Computed values

Task: estimate the PET-OMAD-S (machine-learned potential) result for In<sub>3</sub>AlSb<sub>2</sub>P<sub>2</sub> (Cmm2) (pressurized to 3 GPa).
Answer: atomic volume 26.9 Å³ per atom

Task: estimate the PBEsol+D3 result for SnSi3C2Ge2 (P3m1).
Answer: atomic volume 16.7 Å³ per atom

Q: What does PBEsol give for Tc<sub>2</sub>ThSi<sub>2</sub> (I4/mmm) (+1.6% biaxial strain parallel to (001))?
A: The atomic volume is 17.5 Å³ per atom.

Task: estimate the PBEsol result for In3Ga2P2As3 (R3m) (at 3 GPa).
Answer: atomic volume 23.8 Å³ per atom